DFT results

Q: What does r²SCAN with spin–orbit coupling give for CsRbCO3 (space group C2/c)?
A: The valence-band spin splitting Δv is 0.00 meV, the VB spin-splitting coefficient α is 0.00 eV Å, the SOC-induced conduction-band spin splitting is 0.00 meV and the spin-splitting parameter α of the conduction band is 0.00 eV Å.

Q: What does r²SCAN with spin–orbit coupling give for NaAu(IO3)4 (space group P21/c)?
A: The valence-band spin splitting Δv is 0.00 meV, the VB spin-splitting coefficient α is 0.00 eV Å, the SOC-induced conduction-band spin splitting is 0.00 meV and the spin-splitting parameter α of the conduction band is 0.00 eV Å.

Task: estimate the r²SCAN with spin–orbit coupling result for TaNbRu2Sb2 (space group Pm).
Answer: valence-band spin splitting Δv 12 meV, VB spin-splitting coefficient α 0.20 eV Å and SOC-induced conduction-band spin splitting 0.00 meV

Task: estimate the r²SCAN with spin–orbit coupling result for Cs2TcOBr5 (space group I4mm).
Answer: valence-band spin splitting Δv 0.00 meV and SOC-induced conduction-band spin splitting 0.00 meV

Q: What does r²SCAN with spin–orbit coupling give for BaGaNpO6 (space group P312)?
A: The valence-band spin splitting Δv is 230 meV, the SOC-induced conduction-band spin splitting is 38 meV and the spin-splitting parameter α of the conduction band is 0.12 eV Å.

Q: What does r²SCAN with spin–orbit coupling give for lithium ethanethiolate (space group P21/c)?
A: The valence-band spin splitting Δv is 0.00 meV, the VB spin-splitting coefficient α is 0.00 eV Å, the SOC-induced conduction-band spin splitting is 0.00 meV and the spin-splitting parameter α of the conduction band is 0.00 eV Å.

Q: What does r²SCAN with spin–orbit coupling give for PdC10N2H10I2 (space group C2/m)?
A: The valence-band spin splitting Δv is 0.00 meV, the VB spin-splitting coefficient α is 0.00 eV Å, the SOC-induced conduction-band spin splitting is 0.00 meV and the spin-splitting parameter α of the conduction band is 0.00 eV Å.

Q: What does r²SCAN with spin–orbit coupling give for Ca2Si5N8 (space group Cc)?
A: The valence-band spin splitting Δv is 1 meV and the SOC-induced conduction-band spin splitting is 0.00 meV.

Q: What does r²SCAN with spin–orbit coupling give for C28H38Cl2Cu2N2P2PtS2 (space group P-1)?
A: The valence-band spin splitting Δv is 0.00 meV, the VB spin-splitting coefficient α is 0.00 eV Å, the SOC-induced conduction-band spin splitting is 0.00 meV and the spin-splitting parameter α of the conduction band is 0.00 eV Å.

Task: estimate the r²SCAN with spin–orbit coupling result for Cs3HF2 (space group I4/mmm).
Answer: valence-band spin splitting Δv 0.00 meV, VB spin-splitting coefficient α 0.00 eV Å, SOC-induced conduction-band spin splitting 0.00 meV and spin-splitting parameter α of the conduction band 0.00 eV Å

Q: What does r²SCAN with spin–orbit coupling give for cadmium telluride (space group P63/m)?
A: The valence-band spin splitting Δv is 0.00 meV, the VB spin-splitting coefficient α is 0.00 eV Å, the SOC-induced conduction-band spin splitting is 0.00 meV and the spin-splitting parameter α of the conduction band is 0.00 eV Å.

Q: What does r²SCAN with spin–orbit coupling give for Tl2Sn(PO4)2 (space group P-3)?
A: The valence-band spin splitting Δv is 0.00 meV, the VB spin-splitting coefficient α is 0.00 eV Å, the SOC-induced conduction-band spin splitting is 0.00 meV and the spin-splitting parameter α of the conduction band is 0.00 eV Å.

Q: What does r²SCAN with spin–orbit coupling give for PtCr2O8 (space group C2/m)?
A: The valence-band spin splitting Δv is 0.00 meV, the VB spin-splitting coefficient α is 0.00 eV Å, the SOC-induced conduction-band spin splitting is 0.00 meV and the spin-splitting parameter α of the conduction band is 0.00 eV Å.

Task: estimate the r²SCAN with spin–orbit coupling result for CsAtCl2 (space group R-3m).
Answer: valence-band spin splitting Δv 0.00 meV, VB spin-splitting coefficient α 0.00 eV Å, SOC-induced conduction-band spin splitting 0.00 meV and spin-splitting parameter α of the conduction band 0.00 eV Å

Task: estimate the r²SCAN with spin–orbit coupling result for CaAgSF (space group P4/nmm).
Answer: valence-band spin splitting Δv 0.00 meV, VB spin-splitting coefficient α 0.00 eV Å, SOC-induced conduction-band spin splitting 0.00 meV and spin-splitting parameter α of the conduction band 0.00 eV Å

Task: estimate the r²SCAN with spin–orbit coupling result for Ba5Y8Zn4O21 (space group I4/m).
Answer: valence-band spin splitting Δv 0.00 meV, VB spin-splitting coefficient α 0.00 eV Å, SOC-induced conduction-band spin splitting 0.00 meV and spin-splitting parameter α of the conduction band 0.00 eV Å

Q: What does r²SCAN with spin–orbit coupling give for Dion–Jacobson layered perovskite CsLaTa2O7?
A: The valence-band spin splitting Δv is 0.00 meV, the VB spin-splitting coefficient α is 0.00 eV Å, the SOC-induced conduction-band spin splitting is 0.00 meV and the spin-splitting parameter α of the conduction band is 0.00 eV Å.

Q: What does r²SCAN with spin–orbit coupling give for Ca2NF (space group I41/amd)?
A: The valence-band spin splitting Δv is 0.00 meV, the VB spin-splitting coefficient α is 0.00 eV Å, the SOC-induced conduction-band spin splitting is 0.00 meV and the spin-splitting parameter α of the conduction band is 0.00 eV Å.

Q: What does r²SCAN with spin–orbit coupling give for C28H30N4O14S2 (space group P-1)?
A: The valence-band spin splitting Δv is 0.00 meV, the VB spin-splitting coefficient α is 0.00 eV Å, the SOC-induced conduction-band spin splitting is 0.00 meV and the spin-splitting parameter α of the conduction band is 0.00 eV Å.

Task: estimate the r²SCAN with spin–orbit coupling result for CaIn2Si2O8 (space group P21/c).
Answer: valence-band spin splitting Δv 0.00 meV, VB spin-splitting coefficient α 0.00 eV Å, SOC-induced conduction-band spin splitting 0.00 meV and spin-splitting parameter α of the conduction band 0.00 eV Å

Q: What does r²SCAN with spin–orbit coupling give for KSnAs (space group P63mc)?
A: The valence-band spin splitting Δv is 50 meV, the SOC-induced conduction-band spin splitting is 7 meV and the spin-splitting parameter α of the conduction band is 0.56 eV Å.

Q: What does r²SCAN with spin–orbit coupling give for C8H8BF2LiN2O4 (space group P21/m)?
A: The valence-band spin splitting Δv is 0.00 meV, the VB spin-splitting coefficient α is 0.00 eV Å, the SOC-induced conduction-band spin splitting is 0.00 meV and the spin-splitting parameter α of the conduction band is 0.00 eV Å.

Q: What does r²SCAN with spin–orbit coupling give for RbCaInCl6 (space group P-31c)?
A: The valence-band spin splitting Δv is 0.00 meV, the VB spin-splitting coefficient α is 0.00 eV Å, the SOC-induced conduction-band spin splitting is 0.00 meV and the spin-splitting parameter α of the conduction band is 0.00 eV Å.

Task: estimate the r²SCAN with spin–orbit coupling result for Sr2AcPaN4 (space group P2/m).
Answer: valence-band spin splitting Δv 0.00 meV, VB spin-splitting coefficient α 0.00 eV Å, SOC-induced conduction-band spin splitting 0.00 meV and spin-splitting parameter α of the conduction band 0.00 eV Å